Simulation summary

amorphous-phase InGaZnO4, Ga atom (neighbours O at 1.80, 1.87, 1.87 and 1.89 Å; nearest metal Ga at 3.12 Å; 3.16 Å from the defect) at interstitial H (charge 0; as H on metal; nearest metals Zn at 1.9 Å, In at 2.7 Å, Ga at 2.9 Å, Ga at 3.2 Å and In at 3.2 Å)
functional: HSE06 on r2SCAN geometries
remark: a learned potential made the glass; the structure isn't a minimum in HSE06; this form is never the stable one in HSE06
local s spin magnetization inside the PAW sphere: -0.001 electrons
p contribution to the atom's net spin in its projector augmented-wave (PAW) sphere: -0.001 electrons
on-site d spin population (PAW sphere): 0.000 electrons